At the evGW0@r²SCAN level, triclinic Ir₃RhP₈ in P1, #1 shows a computed electronic band gap of 1.26 eV.